Calculated properties

Compound & Space group & System & Method & Remark & Result \\
\hline
Cd2Mn2SSe3 & P1 & +2.4% uniaxial strain along [001] & r2SCAN meta-GGA & - & maximum first-shell bond length around sulfur 2.562 Å; strain averaged over the two transverse directions -0.864 % \\
C12H4I4Se2S4 & No. 2 & at 8 GPa & r2SCAN+rVV10 & - & maximum first-shell bond length around sulfur 1.710 Å; ΔV/V0 -20.00 % \\
C3H5NS2 & No. 2 & at 6 GPa & HSE06+D3 & - & maximum first-shell bond length around sulfur 1.790 Å; ΔV/V0 -22.56 % \\
Cs2H2SSe & P-1 & - & r2SCAN meta-GGA & - & maximum first-shell bond length around sulfur 1.343 Å \\
MnCd3S3Se & No. 38 & -1% isotropic strain within the (001) plane & DFT (PBEsol) & - & maximum first-shell bond length around sulfur 2.543 Å; out-of-plane strain normal to (001) 1.471 % \\
CdHg3Mg4S2Se6 & Cm & -2% uniaxial strain along [010] & HSE06 hybrid DFT & - & maximum first-shell bond length around sulfur 2.591 Å; strain averaged over the two transverse directions 0.679 % \\
MoS3 & Pnma & - & r2SCAN+rVV10 & - & maximum first-shell bond length around sulfur 2.543 Å \\
NbCaBa2S6 & No. 12 & at 4 GPa & r2SCAN meta-GGA & - & maximum first-shell bond length around sulfur 2.667 Å; ΔV/V0 -6.512 % \\
Pb5SO8 & P21/c & -2% biaxial strain in the (001) plane & DFT (PBEsol) & - & maximum first-shell bond length around sulfur 1.496 Å; out-of-plane strain normal to (001) 1.783 % \\
BiCuBaS3 & No. 11 & under uniaxial strain of -0.75% in the [010] direction & r2SCAN meta-GGA & - & maximum first-shell bond length around sulfur 3.200 Å; strain averaged over the two transverse directions 0.215 % \\
Mg4SSe2Te & No. 21 & - & r2SCAN meta-GGA & - & maximum first-shell bond length around sulfur 2.475 Å \\
Ag2SrGeS2Se2 & No. 1 & -1% isotropic strain within the (010) plane & r2SCAN meta-GGA & doubtful: the result may have an error that comes from the set-up or the analysis & maximum first-shell bond length around sulfur 2.818 Å \\
Ge6S3Se2Te & No. 8 & +1.2% isotropic strain within the (001) plane & DFT (PBEsol) & - & maximum first-shell bond length around sulfur 3.092 Å; out-of-plane strain normal to (001) -0.829 % \\
Ag2CdSnTeS2Se & Cm & -1.2% uniaxial strain along [010] & HSE06 hybrid DFT & - & maximum first-shell bond length around sulfur 2.591 Å; strain averaged over the two transverse directions 0.382 % \\
Cd2Pb2SSe3 & No. 8 & at 1.5 GPa & HSE06 hybrid DFT & - & maximum first-shell bond length around sulfur 2.976 Å; ΔV/V0 -2.290 % \\
C4N5S3 & P-1 & -1% biaxial strain in the (100) plane & r2SCAN+D3(BJ) & - & maximum first-shell bond length around sulfur 1.726 Å; out-of-plane strain normal to (100) 0.959 % \\